First-principles data

At the PBEsol on r2SCAN geometries level, Be impurity in iridium oxide (space group P42/mnm, No. 136) (chemical-potential range limited by precipitation of the pure elements or by vacancies forming spontaneously, without other compounds as competing phases) (remark: the same calculation in r2SCAN missed its lab check; this route is in doubt) shows a Q (V_Ir mechanism, equilibrium, Ir-rich, from the most stable site) of 6.66 eV and an activation energy for Ir-vacancy-mediated diffusion at equilibrium under O-rich conditions, referenced to the most stable site of 4.01 eV.